First-principles data

Formula  System  Theory  Remark  log10 of the forward rate constant in s⁻¹ at 200 °C  log10 of the forward rate constant in s⁻¹ at 300 °C  log10 of the forward rate constant in s⁻¹ at 400 °C
SiCl4* dissociation to SiCl3* + Cl* on the (100) face of Ni-terminated δ-Ni2Si, axes chosen so that b < a < c, carrying 7.6 O per nm²  1.05 nm² cell  harmonic transition-state theory on RPBE//rev-vdW-DF2  the surface itself rearranges; the layer rearranges into a lower form than its reference; the layer has a lower arrangement that the search missed; counts from the reactant's rearranged layer; may include a further rebuilding of the surface; the reactant is unbound in this method, so this means little  3.3  4.8  5.9